Computed values

Q: What does r2SCAN meta-GGA give for NpGeSi [No. 9]?
A: The maximum on-site magnetic moment is 3.68 μB, the J_s is 0.00 T, the spin polarization ratio at the Fermi energy (absolute value) is 0.0 % and the energy of the lowest non-ferromagnetic order relative to the ferromagnetic state is -25 meV per magnetic atom.

Task: estimate the r2SCAN meta-GGA result for Cs4Ni2O5 [C2/m].
Answer: maximum on-site magnetic moment 1.56 μB, J_s 0.00 T and energy of the lowest non-ferromagnetic order relative to the ferromagnetic state -208.3 meV per magnetic atom